According to r2SCAN+rVV10, TaNbTe$_2$I$_2$ in No. 8 has a ΔH$_f$ of -0.5 eV atom⁻¹.
According to r2SCAN+rVV10, CsHgAs in No. 63 has a crystal density of 5.97 g/cc and a cohesion energy of 1.96 eV atom⁻¹.